First-principles data

Crystal  Case  Method  Remark  Reaction energy relative to the bare film per O replaced by 2 F, consuming HF and releasing H2O (negative if favorable) [eV]
free-standing (011) slab of polar orthorhombic (Pca21) ZrO2 with 8 cation layers  polar axis ∥ c, 1 (O → 2 F)/38 Å² on each face, +/− faces defined by as-cut P  r2SCAN on r2SCAN+rVV10 geometries  not checked against measurements; the film left that phase as it relaxed, and what it became depends on the search; the bare film is only metastable  -3.087